DFT results

O on N's site in a stack of monoclinic ZrO2(010) between TiN(001) electrodes with 5.5 more O per nm², in the electrode's outer plane at interface 1, at a site bonded to 5 Ti, 9.2×10¹³ per cm²
functional: LAK
remark: one site in one model
Bader partial charge of O: -1.38 e

O on N's site in a stack of amorphous HfO2 between TiN(111) electrodes with 5.2 more O per nm², 1.1 Å inside the electrode from interface 1, at a site bonded to 6 Ti, 8.6×10¹³ per cm²
functional: PBEsol
remark: one site in one model
Bader partial charge of O: -1.43 e